Simulation summary

bare Cu(110), reaction Hf(NMe2)4 → Hf(NMe2)3* + NMe2* (Hf(NMe2)4 = tetrakis(dimethylamido)hafnium) at a full inhibitor layer of aniline (bound by aniline → C6H6N* + ½ H2; 3.7 per nm²), 1.08 nm² cell by r2SCAN+rVV10 (remark: not checked against measurements; an unconfirmed saddle) → transition-state energy (relative to the separated reactants) 1.50 eV, activation barrier (from the adsorbed state) 2.29 eV
Co native oxide surface model: wurtzite CoO(0001), 5.7 OH/nm², all bridging, reaction O-H* + Ru(cymene)(chd) → O-Ru(chd)(cymene·H)* (Ru(cymene)(chd) = (1,3-cyclohexadiene)(p-cymene)ruthenium), 1.40 nm² cell, gas at 10 Pa by transition-state theory on rev-vdW-DF2//r2SCAN+rVV10 (remark: this method missed its lab check on sticking probabilities; a lower path may exist; this method nearly closes the oxide's gap; with estimated vibrations) → log10 of the rate constant of the reaction from the adsorbed state in s⁻¹ (250 °C) -3.5
amorphous HfO2 with 6.7 OH per nm², reaction O-H* + Hf(NMe2)4 → O-Hf(NMe2)3* + HNMe2 (Hf(NMe2)4 = tetrakis(dimethylamido)hafnium) at a full inhibitor layer of butyltrihydroxysilane (bound by Si(nBu)(OH)3 + OH* → SiC4H11O3* + H2O; 4.2 per nm²), less one molecule per cell,, 1.19 nm² cell by HSE06-D3(BJ)//r2SCAN+rVV10 (remark: not checked against measurements; one patch of a glass that a learned potential made; the inhibitors move aside, over an unknown barrier; the reference layer relaxed to a lower form) → transition-state energy (relative to the separated reactants) 2.24 eV, activation barrier (from the adsorbed state) 3.22 eV, shift of the transition-state energy by the inhibitor (inhibited less uninhibited surface, each at its best site) 4.29 eV, reaction energy (from the separated reactants to the adsorbed products) 1.42 eV, reaction energy (from the separated reactants to the separated products) 0.57 eV
bare Ru(0001), reaction imidazole → C3H3N2* + H* (by C-H scission), 1.01 nm² cell by optB88-vdW//r2SCAN+rVV10 (remark: not checked against measurements) → reaction energy (from the separated reactants to the adsorbed products) -1.88 eV